Q: What does r²SCAN+rVV10 give for hexagonal ordered Ba₀.₂₅Ca₀.₇₅Te (P6₃/mmc)?
A: The hole effective mass in the heaviest direction is 0.94 m₀, the splitting between the top two valence bands at the VBM is 0.21 eV, the smallest splitting between the lowest and next conduction bands near the conduction band minimum is 0.00 eV and the smallest separation ΔE_min to the next band for near-edge hole states is 0.11 eV.